DFT results

DFT (PBEsol) predicts that Zr₃FeCu(100) (space group No. 12) (film 3.9 angstroms in thickness) has a D(E) averaged from about 0.2 eV below to about 0.2 eV above EF of 1.223 states/eV per atom.
HSE06 hybrid DFT gives Nb₂Ru₃In(110) (space group No. 123) (film 6.7 angstroms in thickness) a D(E) averaged from about 0.2 eV below to about 0.2 eV above EF of 0.510 states/eV per atom.
DFT-LDA gives the (110) surface of Sc2Cu2Sn (space group Cmmm) (3.9 Å film) (remark: doubtful) a D(E) averaged from about 0.2 eV below to about 0.2 eV above EF of 1.086 states/eV per atom.
DFT (PBEsol) predicts that La₂Ni₃(110) (space group No. 64) (film 8.8 angstroms in thickness) has a D(E) averaged from about 0.2 eV below to about 0.2 eV above EF of 0.991 states/eV per atom.
DFT (PBEsol) predicts that BaLa₂Zn₃ (space group No. 123) has a D(E) averaged from about 0.2 eV below to about 0.2 eV above EF of 0.863 states/eV per atom.
r2SCAN meta-GGA gives IrCo₂Cu₂Al₅(010) (space group No. 12) (film 4.0 angstroms in thickness) a D(E) averaged from about 0.2 eV below to about 0.2 eV above EF of 0.540 states/eV per atom.
HSE06 hybrid DFT predicts that Ta₃Nb₄(110) (space group No. 139) (film 4.6 angstroms in thickness) (remark: doubtful) has a D(E) averaged from about 0.2 eV below to about 0.2 eV above EF of 1.042 states/eV per atom.
optB86b-vdW predicts that MgTaIr₂(110) (space group No. 123) (film 8.5 angstroms in thickness) has a D(E) averaged from about 0.2 eV below to about 0.2 eV above EF of 0.609 states/eV per atom.
HSE12s gives TiAgIn (space group No. 194) a D(E) averaged from about 0.2 eV below to about 0.2 eV above EF of 0.571 states/eV per atom.
optB86b-vdW gives LaYCo₂(010) (space group No. 38) (film 4.0 angstroms in thickness) (remark: doubtful) a D(E) averaged from about 0.2 eV below to about 0.2 eV above EF of 1.187 states/eV per atom.
r2SCAN meta-GGA gives Sc₅Ru₄Pt(101) (space group No. 123) (film 6.2 angstroms in thickness) a D(E) averaged from about 0.2 eV below to about 0.2 eV above EF of 0.692 states/eV per atom.
r2SCAN+D3(BJ)-ATM predicts that PdAuIn₄(101) (space group No. 123) (film 7.4 angstroms in thickness) has a D(E) averaged from about 0.2 eV below to about 0.2 eV above EF of 0.376 states/eV per atom.
AM05 predicts that the (110) surface of Hf2NiAg3 (space group P4mm) (7.2 Å film) has a D(E) averaged from about 0.2 eV below to about 0.2 eV above EF of 0.662 states/eV per atom and a max. atomic spin moment ms of 0.002 μ_B.
r2SCAN meta-GGA gives SrLaCo(100) (space group No. 63) (film 7.8 angstroms in thickness) a D(E) averaged from about 0.2 eV below to about 0.2 eV above EF of 0.929 states/eV per atom, a near-EF spin polarization of -13.54 % and a max. atomic spin moment ms of 1.677 μ_B.
WC predicts that Hf3Zn2 (space group P4/mmm) has a D(E) averaged from about 0.2 eV below to about 0.2 eV above EF of 0.609 states/eV per atom.
BEEF-vdW predicts that L21 SmCu₂In(110) (film 4.7 angstroms in thickness) (remark: not the ground state) has a D(E) averaged from about 0.2 eV below to about 0.2 eV above EF of 2.324 states/eV per atom and a near-EF spin polarization of 71.18 %.
r2SCAN meta-GGA predicts that CoTeI (space group Pmmn) has a D(E) averaged from about 0.2 eV below to about 0.2 eV above EF of 0.339 states/eV per atom.
LDA+SOC gives the (110) surface of Mn2FeGe (space group F-43m) (4.0 Å film) a D(E) averaged from about 0.2 eV below to about 0.2 eV above EF of 1.038 states/eV per atom, a max. atomic spin moment ms of 3.528 μ_B and a maximum on-site orbital magnetic moment (absolute value) of 0.038 μ_B.
vdW-DF-cx gives a nanosheet of WReS₄ (space group No. 59) (1-layer) a D(E) averaged from about 0.2 eV below to about 0.2 eV above EF of 0.518 states/eV per atom.
HSE03 gives a film with its surfaces parallel to the (100) planes of Y₅P₄S (slab thickness ca. 9 Å, Miller indices {310} in the underlying cubic lattice, In substitution at the outermost Y positions) a D(E) averaged from about 0.2 eV below to about 0.2 eV above EF of 0.205 states/eV per atom.
HSEsol predicts that Pd₂AuCuSn₄(101̄0) (space group No. 164) (film 10.7 angstroms in thickness) has a D(E) averaged from about 0.2 eV below to about 0.2 eV above EF of 0.414 states/eV per atom.
DFT (PBEsol) gives Fe₃Pd₅(110) (space group No. 123) (film 7.6 angstroms in thickness) a D(E) averaged from about 0.2 eV below to about 0.2 eV above EF of 0.908 states/eV per atom, a near-EF spin polarization of -62.61 % and a max. atomic spin moment ms of 3.249 μ_B.
r2SCAN meta-GGA gives Rh₂ZnIn₅(001) (space group No. 84) (film 10.7 angstroms in thickness) a D(E) averaged from about 0.2 eV below to about 0.2 eV above EF of 0.442 states/eV per atom.
WC predicts that Pt₄Cu₅ (space group No. 139) has a D(E) averaged from about 0.2 eV below to about 0.2 eV above EF of 0.736 states/eV per atom.